Computed values

r²SCAN gives Os4Ni2Ca2KP6 (I4/mmm, No. 139) a formation energy per atom of -0.71 eV atom⁻¹.
r2SCAN+rVV10 gives LiGdAg8Hg14B8Se32 (P-4) a formation energy per atom of -0.25 eV atom⁻¹.
HSE gives Mg2BaP2 (Pnma, No. 62) a formation energy per atom of -1.04 eV atom⁻¹.
r2SCAN+rVV10 predicts that CuBa (P63/mmc, No. 194) has a formation energy per atom of -0.02 eV atom⁻¹.
r2SCAN+U+rVV10 gives Ni2GeRe2TeO14 (P-31c, No. 163) a formation energy per atom of -1.58 eV atom⁻¹.
r2SCAN+rVV10 predicts that MgSrSbBr (R-3m, No. 166) has a formation energy per atom of -1.47 eV atom⁻¹.
r²SCAN gives AlBF6 (Fm-3m, No. 225) a formation energy per atom of -3.00 eV atom⁻¹.
r2SCAN+U gives TiNi7Y7LiF40 (P1, No. 1) a formation energy per atom of -3.47 eV atom⁻¹.
r2SCAN+rVV10 gives RhAuS2 (P63/mmc, No. 194) a formation energy per atom of -0.48 eV atom⁻¹.
GGA-PBEsol predicts that NbKTeO6 (Ima2, No. 46) has a formation energy per atom of -1.92 eV atom⁻¹.
r²SCAN gives Pd3Te2Se6 (R-3, No. 148) a formation energy per atom of -0.21 eV atom⁻¹.
r²SCAN gives TaZr4Hf3C4N4 (R-3m, No. 166) a formation energy per atom of -1.50 eV atom⁻¹.